First-principles data

HSE06 predicts that the (110) surface plane of tetragonal Au4Ag3Al [P4/mmm] (6.3 Å film) has an E_vac − E_F of 4.55 eV.
rVV10 gives a freestanding sheet of monoclinic Zr2TiSn2Se10 [C2/m] (1 layer) an ionisation energy of 5.80 eV.
HISS predicts that ScIn3S6 [P21/m] (remark: doubtful) has an effective mass of electrons of 0.23 m_0.
r2SCAN+SOC gives the (010) surface plane of monoclinic Ta2W4Mo [Cm] (9.0 Å film) an E_vac − E_F of 4.73 eV.
HSE06 predicts that the (100) surface plane of orthorhombic Rh2O3 (rhodium sesquioxide) [Pbcn] (10.8 Å film) has an E_surf of 1.42 J/m².
LDA gives the (010) surface plane of orthorhombic Cd3Se2Te [Imm2] (6.6 Å film) a computed E_g^dir of 1.171 eV.
LDA predicts that the (110) surface of TiVRuSn [F-43m] (6.7 Å film) has a net magnetization of 0.53 Bohr magnetons per atom.
r2SCAN gives hexagonal tricobalt nitride a near-Fermi-level density of states (DOS, window half-width ≈ 0.4 eV) of 0.995 states/eV per atom, a spin polarisation near the Fermi level of -66.63 % and a largest atomic spin magnetic moment of 1.309 μB.
PBEsol predicts that tetragonal Zr5VRu4 [P4/mmm] (remark: not the ground state; doubtful) has a near-Fermi-level density of states (DOS, window half-width ≈ 0.2 eV) of 0.679 states/eV per atom, a G_H of 78.86 GPa, an E_Hill of 206.7 GPa, an elastic stiffness constant C11 of 319.8 GPa, an elastic stiffness constant C12 of 126.8 GPa and an elastic stiffness constant C13 of 109.7 GPa.
r2SCAN predicts that Ga substituting for Sn (8-fold site) in Rh5Sn3 [Cmmm] (1 in 12) has a near-Fermi-level density of states (DOS, window half-width ≈ 0.4 eV) of 0.540 states/eV per atom.
HSE06 gives a lead dopant on a ruthenium site (Pb_Ru) in tetragonal RuAl2 [I4/mmm] (1 in 16) (remark: doubtful: it includes the strain energy of another functional's geometry) an energy of substitution of 7.12 eV.
LDA gives the (100) surface plane of orthorhombic TiMo6 [Fmmm] (4.7 Å film) (remark: doubtful: it includes the strain energy of another functional's geometry) an E_surf of 3.51 J/m².
PET-OMat-S (machine-learned potential) predicts that a neutral B vacancy (site 1 of 5) in Al3B5N5P3 [Cm] (32-atom cell, from the pure elements) (remark: doubtful: it includes the strain energy of another functional's geometry) has a defect formation enthalpy ΔH_f of 3.59 eV.
HSE06 predicts that the (010) surface plane of orthorhombic ordered ScSe0.8S0.2 [Immm] (5.3 Å film) has a computed band-gap energy of 0.00 eV.
r2SCAN gives a neutral missing barium atom (V_Ba) in tetragonal BaMg2AuZn [I4mm] (25-atom cell) an average outward displacement of the defect's nearest neighbors of -0.027 Å and a maximum host-atom displacement of 0.098 Å.
HSE06 gives the (10-10) surface of IrCu3 [P63/mmc] (4.5 Å film) a near-Fermi-level density of states (DOS, window half-width ≈ 0.2 eV) of 0.498 states/eV per atom.
MS0 predicts that a neutral missing bismuth atom (V_Bi) (site 1 of 2) in rhombohedral NaRuBi2O6 [R3] (30-atom cell) has a near-Fermi-level density of states (DOS, window half-width ≈ 0.4 eV) of 0.480 states/eV per atom.
PET-OMat-S (machine-learned potential) gives a neutral missing selenium atom (V_Se) (site 4 of 4) in trigonal Hf2TaS2Se4 [P3m1] (36-atom cell, from the pure elements) (remark: doubtful: it includes the strain energy of another functional's geometry) a defect formation enthalpy ΔH_f of 2.07 eV.
r2SCAN+D3(BJ)+SOC predicts that a selenium dopant on a sulfur site (Se_S) (site 2 of 3) in trigonal HfSnS3Te [P3m1] (1 in 12) (remark: doubtful) has a near-Fermi-level density of states (DOS, window half-width ≈ 0.4 eV) of 0.230 states/eV per atom.
PBEsol predicts that the (001) surface plane of tetragonal Mg2La2Sb2N [I4/mmm] (8.0 Å film) has an E_surf of 0.45 J/m².
BEEF-vdW gives tetragonal MnCu2Ni [P4/mmm] a net magnetization of 1.17 Bohr magnetons per atom.
r2SCAN gives the (110) surface of Pb3SnSe4 [P4/mmm] (15.1 Å film) an ionisation energy of 4.20 eV.
HSE06 predicts that cubic ordered Sr0.75Ca0.25O [Pm-3m] has a computed widest band gap in the vicinity of the Fermi level of 4.862 eV and a computed HOMO-LUMO gap of 4.862 eV.
mBJ gives a neutral missing oxygen atom (V_O) (6-fold site) in orthorhombic Na2NiO2 [Cmc2_1] (30-atom cell) a computed widest band gap in the vicinity of the Fermi level of 2.100 eV and a computed HOMO-LUMO gap of 2.100 eV.